Within rVV10, TiMo2SnS8 (space group P2/m) is found to have a ΔEf of -0.75 eV/atom. HfZrCO (space group R3m) was studied in DFT (PBEsol) (remark: without LO-TO splitting), where its highest optical phonon frequency at Γ equals 670 1/cm. Within PBE0, ordered Sc₀.₅Al₀.₅N (space group R3̄m) (at 5 GPa) is found to have a computed smallest valence-to-conduction band gap at the same k-point of 4.615 eV. MgGa₂SnN₄ (space group Pmm2) was studied in DFT (r2SCAN) (remark: doubtful), where its harmonic mean of the directional hole effective masses equals 1.230 mₑ. Ag₂HgSnSe₄ (space group I4̄2m) was studied in SG4, where its ΔEf equals -0.19 eV/atom. Mo₆As₅P (space group P6̄2m) was studied in hybrid DFT (HSE06), where its volume equals 15.5 A^3/atom. CrNi₅ (space group Cmmm) was studied in optB88-vdW (remark: doubtful: it includes the strain energy of another functional's geometry), where its ΔEf equals -0.02 eV/atom. Within r²SCAN+SOC, TiIr₂Zn (space group P4/mmm) is found to have a ΔEf of -0.71 eV/atom. Within vdW-DF3-opt2, Ca₂AlTaO₆ (space group R3̄) is found to have a volume of 11.2 A^3/atom. Within hybrid DFT (HSE06), ordered Cs₀.₅Rb₀.₅SbS₀.₅Te₁.₅ (space group P1) is found to have a computed electronic band gap of 1.81 eV. Within DFT (PBEsol), Rb2Ca2SbBi (space group P4mm) (+3% uniaxial strain along [100]) is found to have a strain energy per atom of 3.483 meV/atom and a uniaxial stress (tension positive) of 0.916 GPa. Pd₅Pt (space group P4/mmm) was studied in hybrid DFT (HSE06), where its bulk modulus K equals 191 GPa. Within hybrid DFT (HSE06), ordered KGa₀.₅Al₀.₅O₂ (space group P2/m) is found to have an avg. NN distance at the Al site (6 neighbors) of 1.973 Å. Within DFT (r2SCAN), MgZn₅S₅Se (space group P3m1) (remark: doubtful) is found to have a κL,c(300 K) of 9.139 W/mK. CN₂OS₂ (space group P2₁2₁2₁) was studied in r²SCAN+D3(BJ) (remark: doubtful), where its volume equals 17.4 A^3/atom. SrLaAg₂Ge₂ (space group P3̄m1) was studied in DFT (r2SCAN), where its ρλ figure of merit for c-axis transport equals 146.1 10⁻¹⁶ Ω m². AgCuZnSiSe₄ (space group I4̄) was studied in PET-OMat-S (machine-learned potential), where its ΔEf equals -0.37 eV/atom. CdGaSbSe (space group R3m) was studied in PET-OMAD-S (machine-learned potential), where its bulk modulus K equals 48 GPa. Ir2SiGe3 (space group Pm) was studied in HSE12s, where its volume equals 16.5 A^3/atom. CaWO₄ (space group P2/c) (ε_biax = -0.8% in the (100) plane) was studied in TASK, where its computed smallest valence-to-conduction band gap at the same k-point equals 4.495 eV. Within r²SCAN+D3(BJ)-ATM, K₂MgSnS₄ (space group I4̄2m) (fixed K₂MgGeS₄ cell) is found to have a static relative permittivity of 7.3. SrCu₂Ga (space group C2/m) was studied in DFT (r2SCAN), where its computed electronic band gap equals 0.00 eV. Cu₂RhAl₃ (space group Cmmm) was studied in PET-OMat-S (machine-learned potential), where its ΔEf equals -0.51 eV/atom. TiNbAu (space group P4/nmm) was studied in TM, where its density of states N(E) averaged over approximately EF ± 0.2 eV equals 0.929 states/eV per atom. Within MACE-MPA-0 (machine-learned potential), Sc₂Zn₃Ge (space group R3̄m) is found to have a bulk modulus K of 90 GPa. Within DFT (PBEsol), LaFeSb₂ (space group P4/nmm) (remark: not the ground state; doubtful) is found to have a density of states N(E) averaged over approximately EF ± 0.2 eV of 0.736 states/eV per atom. TiNb₅ (space group Cmmm) (at 2.5 GPa) was studied in DFT (r2SCAN), where its computed electronic band gap equals 0.00 eV. Within DFT (r2SCAN), YTa₂Ga₄ (space group I4/mmm) is found to have a D_calc of 9.743 g cm⁻³, an average nearest-neighbour interatomic distance of 2.697 Å, a cell length a of 6.712 Å, a cell length c of 5.521 Å and an avg. NN distance at the Y site (4 neighbors) of 2.897 Å. Si3GeC6 (space group Cm) (+1.5% biaxial strain in the (100) plane, other dimensions held) was studied in DFT (PBEsol) (remark: without LO-TO splitting), where its highest optical phonon frequency at Γ equals 925 1/cm. Within hybrid DFT (HSE06), Be3Hg2SSe4 (space group R3m) is found to have a me* of 0.15 mₑ. Cr₂InB (space group P6₃/mmc) was studied in DFT (PBEsol), where its ΔEf equals 0.06 eV/atom. Ba2LaAu (space group P4/mmm) was studied in DFT (r2SCAN), where its density of states N(E) averaged over approximately EF ± 0.2 eV equals 1.385 states/eV per atom, its ⟨vF⟩ equals 3.025 10⁵ m/s, its intraband plasma frequency ωp (isotropic average) equals 3.523 eV, its basal-plane Drude plasma energy ħω_p equals 3.665 eV, its intraband plasma energy for polarisation parallel to the c axis equals 3.220 eV and its orientation-averaged ρλ product equals 15.12 10⁻¹⁶ Ω m².